Computed values

compound & symmetry & system & method & remark & result \\
\hline
ZrGeSeTe$_3$ & Cmc2$_1$, #36 & ultrathin sheet, N = 2 layers & r²SCAN+D3(BJ)-ATM & - & EA 4.0 eV \\
In$_6$P$_4$AsSb & P3m1, #156 & - & r2SCAN & - & lattice parameter a 4.264 Å; cell length c 21.12 Å \\
Bi$_2$MgO$_4$ & C2/m, #12 & (010) slab, d$_{slab}$ = 8.4 Å & PBEsol+D3(BJ) & - & valence band maximum below the vacuum level 5.2 eV \\
Sn3Ge3Si2 & Pmm2 & As substituting for Si (next to 2 Ge and 2 Sn), 1 in 8 & HSE06 & doubtful & substitution energy 0.2 eV \\
BeK$_2$Rb$_2$As$_2$ & R$\bar{3}$m, #166 & (11$\bar{2}$0) slab, d$_{slab}$ = 14.2 Å & PBEsol & - & valence band maximum below the vacuum level 2.7 eV \\
A15 Nb3Si & Pm-3n & Ge substituting for Si, 1 in 8 & r²SCAN+SOC & - & DOS within ~0.4 eV of E$_F$ 1.013 states/eV per atom \\
Nb$_3$Ti$_3$C$_2$N$_4$ & Pm, #6 & V$_{\mathrm{C}}^{0}$ defect (next to 4 Nb and 2 Ti), 24-atom cell, chemical potentials of the pure elements & r2SCAN & doubtful: it includes the strain energy of another functional's geometry & formation energy 0.6 eV \\
W2TiMoTe8 & Pmm2 & In substituting for Ti, 1 in 4 & PET-MAD-S 1.6 (machine-learned potential) & doubtful: it includes the strain energy of another functional's geometry & substitution energy 3.1 eV \\
Zr4NbPd3 & P4/mmm & (110) surface, 12.0 Å film & r2SCAN & - & electron work function 3.9 eV \\
Ga$_2$Sr$_5$ & C2/c, #15 & (001) slab, d$_{slab}$ = 4.0 Å & HSE06 & - & electron work function 2.6 eV \\
NiLa$_2$ & C2/m, #12 & (110) slab, d$_{slab}$ = 3.5 Å & PBEsol & - & electron work function 2.6 eV \\
NbZrCAs & P$\bar{3}$m1, #164 & (11$\bar{2}$0) slab, d$_{slab}$ = 8.4 Å & HSE06 & - & calculated electronic band gap 0.0 eV \\
Nb$_3$Ta$_2$C$_2$N$_3$ & P3m1, #156 & P$_{\mathrm{C}}$ defect (next to 6 Ta), 1 out of 8 & r2SCAN & - & lattice parameter a 3.006 Å; cell length c 14.46 Å; mean dopant–neighbour distance over the 6 closest atoms 2.363 Å; lattice volume change on a per-atom basis 2.159 % \\
Co$_5$V$_4$ & I4/mmm, #139 & - & PET-OMat-S (machine-learned potential) & - & elastic constant C$_{44}$ 138.0 GPa; ν (Hill average) 0.328; longitudinal wave velocity of the polycrystalline aggregate 6.405 km/s; shear sound speed (polycrystalline) 3.240 km/s; Debye characteristic temperature from elastic data 478.5 K \\
InKO$_2$ & P6$_3$/mmc, #194 & - & HSE06 & - & volume per atom 14 A^3/atom \\
SnAu$_2$BaS$_4$ & I222, #23 & P$_{\mathrm{S}}$ defect, 1 out of 16 & r²SCAN+D3(BJ) & doubtful: it includes the strain energy of another functional's geometry & substitution energy 1.7 eV \\
Ga$_5$Ge & Cmmm, #65 & (010) slab, d$_{slab}$ = 17.9 Å & SG4 & doubtful: it includes the strain energy of another functional's geometry & γ$_{surf}$ 0.8 J/m² \\
GeSSe & P21/c & - & PET-OMat-S+D3(BJ) (machine-learned potential) & - & ΔE$_f$ -0.3 eV/atom \\
Sn$_4$Pd$_3$ & R$\bar{3}$m, #166 & (10$\bar{1}$1) slab, d$_{slab}$ = 7.3 Å & r2SCAN & - & mean NN distance 2.686 Å; z$_{max}$ − z$_{min}$ of the slab's atomic positions 5.750 Å; closest atom–atom distance 2.639 Å \\
AuLi$_7$N$_2$ & Cmmm, #65 & V$_{\mathrm{Li}}^{0}$ defect (12-fold site), 40-atom supercell & HSE06 & - & calculated largest energy gap near the Fermi level 0.204 eV; calculated HOMO-LUMO energy gap ΔE$_{HL}$ 0.204 eV; M$_{tot}$ per cell 1 μB; largest atomic spin magnetic moment 0.471 μB \\
Mo$_3$Nb$_2$Ta & Cmm2, #35 & - & PBEsol & - & Debye characteristic temperature from elastic data 354.3 K \\
NbTiY$_2$Ge$_2$ & P$\bar{4}$m2, #115 & - & TM & - & DOS within ~0.4 eV of E$_F$ 0.814 states/eV per atom \\
Ge$_{15}$Si & P1, #1 & V$_{\mathrm{Ge}}^{0}$ defect (site 11 of 15), 32-atom supercell & r2SCAN & - & mean radial displacement of the defect's first coordination shell (positive outward) -0.125 Å; max. displacement of host atoms 0.372 Å \\
Ir$_4$RuY$_5$ & P4/mmm, #123 & (110) slab, d$_{slab}$ = 9.6 Å & HSE06 & - & calculated electronic band gap 0.0 eV \\